Calculated properties

Q: What does r²SCAN give for Si (Fd-3m) with Tl on 3.12% of the Si sites (1.5×10²¹ cm⁻³) (periodic array of neutral dopants, at the undoped r2SCAN lattice, no spin-orbit coupling) (remark: the same calculation in HSE06 missed its lab check)?
A: The calculated change in the gap between the host-like VBM and CBM on doping is -0.252 eV.

Q: What does HSE06 give for Se_O in low quartz (SiO2) (charge -1, spin 1/2, about C1 symmetry, nucleus: O with 2 Si at 1.59 to 1.67 Å, 1.67 Å from the atom with the most spin) (remark: this charge is never the stable one)?
A: The ¹⁷O principal hyperfine coupling constant (smallest in magnitude) is -15.9 MHz, the ¹⁷O principal hyperfine coupling constant (middle by magnitude) is -16.4 MHz, the largest-magnitude principal value of the ¹⁷O hyperfine tensor is -23.5 MHz and the core correction A1c to the ¹⁷O Fermi-contact hyperfine coupling is 1.21 MHz.

Q: What does r2SCAN+rVV10 give for Ruddlesden-Popper Sr3Ti2O7 with 2 Ca for Sr in 2 formula units (lowest arrangement found, stress-free, space group Cc, the ideal Ruddlesden-Popper cell's axes a ≤ b) (remark: not checked against measurements; includes local shifts around the defects)?
A: The mean Ti polar displacement ⟨ua⟩ is 0.033 angstrom, the average Ti polar off-centering along b is 0.033 angstrom and the average polar displacement of Ti along c is 0.009 angstrom.

Q: What does DD-RSH-CAM give for Na_Mo in molybdenite (MoS2) in P63/mmc, no. 194 (remark: a lower state may be missing)?
A: The zero-phonon line for hole capture in charge state -2 is 0.89 eV, the relaxation energy E_rel (hole capture, initial charge -2) is 0.03 eV, the PL band maximum ħω_max for radiative capture of a VBM hole in charge state -2 is 0.86 eV and the emission bandwidth at room temperature for hole capture by a center of charge -2 is 0.09 eV.

Task: estimate the r²SCAN result for H_i near the interface of Si0.5Ge0.5 pseudomorphically grown on Si(001) (7.4 Å into the Si0.5Ge0.5 from interface 1, bonded to 1 Ge + 1 Si at charge +1, bonded to 1 Si at charge -1) (remark: one site in one model; shallow levels aren't counted).
Answer: thermodynamically stable charge state for EF at the Si0.5Ge0.5 valence band maximum 1 e and stable charge state at the CBM of Si0.5Ge0.5 -1 e

Q: What does RPBE-D3//r2SCAN+rVV10 give for acetic acid adsorbed on bare β-Ga2O3(010) (coverage 0.73 per nm², reacted: split into C2H3O2 (on Ga) and H (on O), 1 O-H bond opened) (remark: the surface is metastable, as it has a lower form; other products may be lower)?
A: The reaction energy for chemisorption from the gas, with reaction at the surface (negative = exothermic) is -2.64 eV.

Q: What does scalar-relativistic r2SCAN give for an isolated neutral Ti–Hg atom pair (lowest electronic state found, the interaction energy over the bare nuclei's repulsion) (remark: not checked against measurements; r2SCAN's free Ti atom has a configuration that isn't the lowest in CCSD(T))?
A: The screening function φ(1.6 Å) is 0.000970, the screening function φ(1.8 Å) is 0.000488, the screening function φ(2 Å) is 0.000221, the screening function φ(2.2 Å) is 7.58e-05, the screening function φ(2.4 Å) is 6.37e-08 and the screening function φ(2.6 Å) is -3.53e-05.

Q: What does optB88-vdW//rev-vdW-DF2 give for an adlayer of CH3O on Al/Ir-terminated IrAl(110) (1.02 nm² cell) (remark: not checked against measurements; the surface itself rearranges; at best metastable in rev-vdW-DF2; may be far too high, as forms that rebuild the surface were set aside)?
A: The ΔEf per adsorbate at θ = 12.7 nm⁻² (ref. CH4(g), H2O(g), H2(g)) is 0.83 eV.